First-principles data

| formula | symmetry | method | result |
|---|---|---|---|
| Ba2CdWO6 | R-3 | PBE0 | net magnetic moment μ 0.00 Bohr magnetons per atom |
| double perovskite Cs2AgInBr6 | Fm-3m, no. 225 | DFT-r2SCAN | formation energy per atom -1.38 eV per atom |
| TaNiPt | Pmma | DFT-r2SCAN | net magnetic moment μ 0.00 Bohr magnetons per atom |
| BaTe2S | Cmcm | optB86b-vdW | formation energy per atom -0.99 eV per atom |
| Na2MnSnS4 | I-4, no. 82 | DFT-r2SCAN | density 2.84 g/cm3; formation energy with respect to competing phases 17 meV atom⁻¹; atomization energy per atom 3.58 eV per atom |
| NaGaSiS4 | I222, no. 23 | HSEsol | formation energy per atom -0.96 eV per atom |
| ScTiGe4 | Amm2, no. 38 | DFT-r2SCAN | atomic volume 17.2 Å3/atom |
| AgMnF4 | P21/c, no. 14 | r2SCAN+U | density 5.07 g/cm3; formation energy with respect to competing phases -14 meV atom⁻¹ |